Simulation summary

When the point defect Cl_O (site 3 of 3) in double perovskite Ca3WO6 (4.17% Cl-doped) is calculated with r²SCAN, the net spin moment of the cell is 1 μB and the largest spin moment on one atom is 0.633 μB.

When the point defect Br_S in wurtzite ZnS (-0.5% equibiaxial strain parallel to (0001), Br doping level 25%) is calculated with PBEsol+U (remark: doubtful), the net spin moment of the cell is 0.102 μB and the largest spin moment on one atom is 0.019 μB.

We ran GGA-PBEsol on the neutral point defect Si_Mg (site 2 of 2) in ordered MgSn0.5Si0.5N2 in I-4, #82 (supercell size: 40 atoms) (remark: doubtful) and found that its net spin moment of the cell is 0.380 μB and its largest spin moment on one atom is 0.021 μB.

We ran DFT-LDA on the point defect In_Mg in MgNi2O4 in I41/a, #88 (1 in every 4 substituted) and found that its net spin moment of the cell is 8.916 μB and its largest spin moment on one atom is 0.869 μB.

We ran r²SCAN+rVV10 on the neutral point defect H_i in hexagonal diamond (C) (supercell size: 72 atoms) and found that its net spin moment of the cell is 1 μB and its largest spin moment on one atom is 0.142 μB.

We ran PBEsol+D3 on Cd substituting for Al in InGa2AlO6 in R3 (1 in 4) and found that its net spin moment of the cell is 1 μB and its largest spin moment on one atom is 0.133 μB.

We ran PBE+D3(BJ) on the neutral point defect Li_i in GaAl2N3 in P3m1, #156 (supercell size: 24 atoms) (remark: doubtful) and found that its net spin moment of the cell is 0.249 μB and its largest spin moment on one atom is 0.006 μB.

We ran TPSS on the neutral point defect V_Pb in rocksalt PbTe in Fm-3m, #225 (supercell size: 32 atoms) and found that its net spin moment of the cell is 0.003 μB and its largest spin moment on one atom is 0.000 μB.

We ran GGA-PBE on the point defect Ir_Ta (site 1 of 2) in LuScTa2O8 in P2, #3 (1 in every 4 substituted) and found that its net spin moment of the cell is 2 μB and its largest spin moment on one atom is 1.084 μB.

When the point defect Au_Cd in CdPtF6 in R-3, #148 (1 in every 4 substituted) is calculated with GGA-PBEsol, the net spin moment of the cell is 1 μB and the largest spin moment on one atom is 0.437 μB.

We ran r²SCAN+D3(BJ) on the point defect N_O (site 5 of 6) in MgSnO2 in Cm, #8 (1 in every 16 substituted) and found that its net spin moment of the cell is 1 μB and its largest spin moment on one atom is 0.194 μB.

We ran PBE+D3(BJ) on the point defect P_S in ordered WS0.5Se1.5 in P-3m1, #164 (16.7% P-doped) (remark: doubtful) and found that its net spin moment of the cell is 0.122 μB and its largest spin moment on one atom is 0.016 μB.

When the neutral point defect V_Te (6-fold site) in a sheet of ordered Sb2S1.5Se0.5Te (supercell size: 20 atoms) is calculated with HSEsol (remark: doubtful: the k-mesh, or the interpolation on it, may be too coarse), the net spin moment of the cell is 0.500 μB.

We ran LAK on N substituting for O (next to 1 W) in WMoO6 in P4mm (16.7% N) and found that its net spin moment of the cell is 1 μB and its largest spin moment on one atom is 0.498 μB.

We ran RPBE on the point defect Al_C in SiC2N4 in Pn-3m, #224 (1 in every 8 substituted) and found that its net spin moment of the cell is 0.946 μB and its largest spin moment on one atom is 0.315 μB.

We ran HSEsol on the point defect Ga_Sn in SnSbPS6 in R3, #146 (1 in every 4 substituted) (remark: doubtful) and found that its net spin moment of the cell is 1 μB.

When the point defect Mn_Li in LiSiNO in Pca21, #29 (1 in every 8 substituted) is calculated with GGA-PBE, the net spin moment of the cell is 4 μB and the largest spin moment on one atom is 3.354 μB.

We ran PBE0 on the point defect Se_P (next to 1 Al and 3 In) in InAl2P2As in P3m1, #156 (1 in every 8 substituted) (remark: doubtful) and found that its net spin moment of the cell is 0.000 μB and its largest spin moment on one atom is 0.000 μB.

When the point defect As_Se (site 1 of 3) in ordered CdS0.25Se0.75 in Cm, #8 (1 in every 12 substituted) is calculated with vdW-DF-cx (remark: doubtful: the moment doesn't fit the electron count, so bands are partly filled on this k-mesh), the net spin moment of the cell is 0.556 μB and the largest spin moment on one atom is 0.227 μB.

We ran GGA-PBE on the point defect Sb_Se in BaNiSe2 in R-3m, #166 (1 in every 16 substituted) (remark: doubtful: the moment doesn't fit the electron count, so bands are partly filled on this k-mesh) and found that its net spin moment of the cell is 3.465 μB and its largest spin moment on one atom is 1.141 μB.

When the point defect Fe_Mg in Mg3CuO4 in Pm-3m, #221 (1 in every 12 substituted) is calculated with GGA-PBEsol (remark: doubtful: a missing or small moment may come from starting with too little spin, or none), the net spin moment of the cell is 4.658 μB.

We ran GGA-PBE on the point defect Bi_Zr (site 2 of 2) in Zr3SiO8 in Cmmm, #65 (1 in every 6 substituted) (remark: doubtful) and found that its net spin moment of the cell is 0.333 μB and its largest spin moment on one atom is 0.056 μB.

When C substituting for N (next to 4 Si) in GeSi5N8 in R-3m (6.25% C) is calculated with GGA-PBEsol (remark: doubtful), the net spin moment of the cell is 0.120 μB and the largest spin moment on one atom is 0.064 μB.

We ran PBE+D3(BJ) on the neutral point defect V_Se in a sheet of SnSe2 (supercell size: 36 atoms) (remark: doubtful) and found that its net spin moment of the cell is 0.397 μB and its largest spin moment on one atom is 0.028 μB.

We ran GGA-PBEsol on the point defect La_Hf in m-HfO2 (1 in every 8 substituted) and found that its net spin moment of the cell is 1 μB and its largest spin moment on one atom is 0.332 μB.

When a neutral N vacancy (site 5 of 6) in InGa5N6 in P3m1 (36-atom cell) is calculated with GGA-PBE (remark: doubtful: the moment doesn't fit the electron count, so bands are partly filled on this k-mesh), the net spin moment of the cell is 0.876 μB and the largest spin moment on one atom is 0.067 μB.

We ran r²SCAN on the point defect P_S in O3-type NaCrS2 in R-3m, #166 (1 in every 14 substituted) and found that its net spin moment of the cell is 20 μB and its largest spin moment on one atom is 2.812 μB.

We ran DFT-LDA on the neutral point defect V_P (next to 1 Ga and 3 In) in ordered In0.5Ga0.5P in Pmn21, #31 (32-atom supercell at -2.25% (001) epitaxial strain) (remark: doubtful) and found that its net spin moment of the cell is 0.380 μB and its largest spin moment on one atom is 0.096 μB.

We ran PBE+U on the point defect Al_Cr in a sheet of GeCrTe3 (25% Al-doped) and found that its net spin moment of the cell is 9 μB and its largest spin moment on one atom is 3.577 μB.

We ran GGA-PBE on a neutral Y vacancy in M'-YTaO4 in P2/c (24-atom cell) and found that its net spin moment of the cell is 3 μB and its largest spin moment on one atom is 0.311 μB.

When the neutral point defect V_In in ordered Sc0.4In0.2Al0.4N in R-3m, #166 (supercell size: 40 atoms) is calculated with GGA-PBE (remark: doubtful: the moment doesn't fit the electron count, so bands are partly filled on this k-mesh), the net spin moment of the cell is 1.21 μB and the largest spin moment on one atom is 0.142 μB.

When the point defect Si_Sc in a sheet of ScTeCl (with 25% silicon and +1% equibiaxial strain in the sheet plane) is calculated with GGA-PBE (remark: doubtful: the moment doesn't fit the electron count, so bands are partly filled on this k-mesh), the net spin moment of the cell is 0.875 μB and the largest spin moment on one atom is 0.193 μB.